DFT results

[RPBE on r²SCAN geometries] IrSi (Pnma), dissolved Os, rich limits set by the pure elements or spontaneous vacancies, ignoring other compounds (remark: not checked against measurements): Q_int (equilibrium, Ir-rich, from the most stable site) = 3.72 eV, Q_int (equilibrium, Si-rich, from the most stable site) = 5.04 eV